First-principles data

1. elementary step CH₃CH(CH₃)OH* → CH₃CH(CH₂)OH* + H* on Ru(0001) precovered with 1.9 cyclopentadienyl groups per nm², 1.59 nm² cell: RPBE//rev-vdW-DF2 (remark: the reactant is unbound in this method, so this means little) Ea from the adsorbed reactant 1.06 eV
2. elementary step C₂H₄* + * → CH₂CH* + H* on Ir(100): RPBE//rev-vdW-DF2 Ea from the adsorbed reactant 0.47 eV, TS energy vs. gas-phase reactant -0.45 eV
3. elementary step CH₃CO* + * → CH₃C* + O* on Rh(100): RPBE//rev-vdW-DF2 Ea from the adsorbed reactant 0.95 eV
4. *CH₃CH(CH₃)OH → *CH₃CH(CH₂)OH + *H on Mo(110) predosed with oxygen to 10.7 atoms nm⁻², 1.12 nm² cell: r²SCAN+rVV10//rev-vdW-DF2 (remark: the same calculation in rev-vdW-DF2 missed its lab check on clean surfaces' barriers; the layer has a lower arrangement that the search missed; the barrier may be too high, as the path starts above the reactants' lowest state) Ea from the adsorbed reactant 1.47 eV, change in apparent activation energy relative to the clean surface, both measured from the gas phase 0.45 eV
5. reaction Al(N(CH3)2)(hfac)* → Al(N(CH3)2)* + hfac* on Al/Cu-terminated θ-CuAl2(101), hfac: hexafluoroacetylacetonate: rev-vdW-DF2 (remark: this method missed its lab check; the surface itself rearranges; a much lower path may exist; DFT didn't follow the whole path) Ea from the adsorbed reactant 1.69 eV